Computed values

| Crystal | Space group | Case | Functional | Remark | Result | lab value |
|---|---|---|---|---|---|---|
| TaWMo | Fmm2 | -1.5% uniaxial strain along [100] | EAM (force field) | - | energy relative to the unstrained cell 3.156 meV/atom; uniaxial stress, positive in tension -4.121 GPa | - |
| monoclinic germanium carbide | Pm | +2% uniaxial strain along [100] | PBE | - | volume 12.9 Å³ per atom | - |
| KLiTa2O6 | R3 | at 3 GPa | PBE | doubtful | longest distance from O to its first shell of neighbours 2.122 Å | - |
| hexagonal CsSr2AsCl2 | P-6m2 | - | PBE | - | energy of formation -1.70 eV per atom | - |
| Hf6O | P-31c | - | PET-OMat-S (machine-learned potential) | - | volume 19.6 Å³ per atom | - |
| CeCo2Ga2 | I4/mmm | - | PET-OMat-S (machine-learned potential) | - | bulk modulus 100 GPa | - |
| tetragonal sodium lanthanum titanate | P4/mmm | +0.8% uniaxial strain along [110] | PBEsol | - | volume 11.6 Å³ per atom | - |
| InGaSb2 | P3m1 | - | PBE0 | doubtful: the step to a band edge, which was taken from another method's bands, may not hold here | calculated smallest direct gap 0.195 eV | Ga0.5In0.5Sb (alloy, F-43m): band gap 0.43 eV |